First-principles data

[r2SCAN meta-GGA] AlFe₈(211) slab (I4/mmm): WF = 4.2 eV
[r2SCAN meta-GGA] CuIrCa (Imma), neutral Ca vacancy, at the Ca-rich extreme: E_form = 1.9 eV
[HSE06 hybrid DFT] Th₄Ge₃N₂ (C2/m): theoretical VBM–CBM gap = 0.0 eV
[r2SCAN meta-GGA] Ba7Ru4O15Br2 (R-3m): bulk modulus K = 63 GPa